Simulation summary

Crystal; Symmetry; System; experiment; Functional; Theoretical band gap [eV]
RbBiSTe; R3m; -; -; DSH; 2.1
ordered Al0.5Ga0.5Te0.25Se0.5S0.25; Pm, No. 6; -; -; rVV10; 0.9
AgCu4In; F-43m, No. 216; -; -; r²SCAN+SOC; 0.0
Zr2PbGeS6Se2; Cm, No. 8; P = 4.5 GPa; -; rVV10; 0.5
ordered Zr0.5Ti0.5TaMo3; Amm2, No. 38; ε_biax = -0.5% in the (001) plane; -; DFT-HSE06; 0.0
Zr2VC3; I4/mmm, No. 139; lattice parameters set to Zr2TiC3 values; -; DFT-HSE06; 0.0
CsRbOsO4; I-4, No. 82; -; -; DFT-HSE06; 2.6
LiCuSc2Se4; I-42m, No. 121; -; -; DFT (LDA); 1.5
Y2Fe2Ga; Immm, No. 71; lattice parameters set to Y2Ru2Ga values; -; DFT-HSE06; 0.0
V2ZrS5Te; P3m1, No. 156; lattice parameters set to V2MoS5Te values; -; rVV10; 0.0
aluminum telluride; Cc, No. 9; P = 2 GPa; Al2Te3 (phase not stated) at ambient pressure: band gap = 2.5 eV; r²SCAN+D3(BJ); 1.6
LiIrSe2; R-3m; -1.5% biaxial strain in the (11-20) plane; -; WC; 0.6
CaTiSnO5; C2/c, No. 15; -; -; DFT-r2SCAN; 2.8
ordered Mg0.75Zn0.25O; Pm, No. 6; -; -; DFT (LDA); 2.6
BeHg2S3; Imm2, No. 44; -; -; HISS; 1.9
Sr2CdCu; R3m, No. 160; -; -; DFT-HSE06; 0.0
ScCd3AlO6; R3m, No. 160; lattice parameters set to ScZn3AlO6 values; -; DFT-PBEsol; 1.0
rhombohedral molybdenum disulfide; -; ε_biax = -1.6% in the (0001) plane; -; B1WC; 1.7
NbRuBi; F-43m; -; -; DFT-r2SCAN; 0.6
PbCdSn2Te4; Pmmm; -; -; DFT-HSE06; 0.0
CsZnSbBrCl5; P1; -; -; DFT-PBEsol; 3.2
NiAgCu2; P4mm, No. 99; -; -; DFT-PBEsol; 0.0
L21 ZrPd2In; -; -; band gap = 0 eV (Heusler, a metal, no gap); HSE12; 0.0
ZrIrPtZn; I-4m2, No. 119; -; -; HSE12s+SOC; 0.0